## SiO2 (amorphous, Si-CH3 coverage 4.1 nm⁻²), O atom (in C3H6O; bonded to C, and to Si of the surface) of reacted acetone (turned into C4H9O (with CH3 from the slab, on Si)), surface concentration Γ = 0.69 nm⁻²
r2SCAN+rVV10 results
remark: one small patch, and a learned potential made the glass; other products may be lower
O-C bond distance: 1.45 Å
O–Si bond length to the surface: 1.62 Å
Δz above the uppermost heavy atom of the adsorbate-free surface: -0.5 Å